At the optB86b-vdW on r2SCAN geometries level, dissolved Ir in TiB2 (P6/mmm) (rich limits set by the pure elements or spontaneous vacancies, ignoring other compounds) (remark: the same calculation in r2SCAN missed its lab check; may not be converged with the cell's size; this route is in doubt) shows an activation energy for Ti-vacancy-mediated diffusion at equilibrium under Ti-rich conditions, referenced to the most stable site of 10.33 eV and an equilibrium activation energy for diffusion by the Ti vacancy mechanism, relative to its most stable site (B-rich limit) of 6.65 eV.
According to PBEsol on r2SCAN geometries, solute Os atoms in cubic titanium monocarbide (Fm-3m, No. 225) (rich limits set by the pure elements or spontaneous vacancies, ignoring other compounds) (remark: the same calculation in r2SCAN missed its lab check; this route is in doubt) has an activation energy for Ti-vacancy-mediated diffusion at equilibrium under Ti-rich conditions, referenced to the most stable site of 10.46 eV, an equilibrium activation energy for diffusion by the C vacancy mechanism, relative to its most stable site (Ti-rich limit) of 5.47 eV, an equilibrium activation energy for diffusion by the Ti vacancy mechanism, relative to its most stable site (C-rich limit) of 9.80 eV and an activation energy for C-vacancy-mediated diffusion at equilibrium under C-rich conditions, referenced to the most stable site of 7.48 eV.
According to RPBE on r2SCAN geometries, solute Ta atoms in orthorhombic titanium monosilicide (Pnma, No. 62) (rich limits set by the pure elements or spontaneous vacancies, ignoring other compounds) (remark: the same calculation in r2SCAN missed its lab check) has an activation energy for Ti-vacancy-mediated diffusion at equilibrium under Ti-rich conditions, referenced to the most stable site of 6.77 eV and an equilibrium activation energy for diffusion by the Ti vacancy mechanism, relative to its most stable site (Si-rich limit) of 5.29 eV.
At the PBEsol on r2SCAN geometries level, solute Mn atoms in cubic RuTi (Pm-3m, No. 221) (rich limits set by the pure elements or spontaneous vacancies, ignoring other compounds) (remark: the same calculation in r2SCAN missed its lab check; may not be converged with the cell's size; this route is in doubt) shows an equilibrium activation energy for diffusion by the Ti vacancy mechanism, relative to its most stable site (Ru-rich limit) of 5.00 eV and an activation energy for Ti-vacancy-mediated diffusion at equilibrium under Ti-rich conditions, referenced to the most stable site of 9.14 eV.